First-principles data

BaCaIrAgN (space group Imma), +0.5% biaxial strain in the (001) plane by r²SCAN -> longest Ag–X distance (X = first-shell neighbor) 3.319 Å, out-of-plane strain ε⊥ for the (001) orientation -0.467 %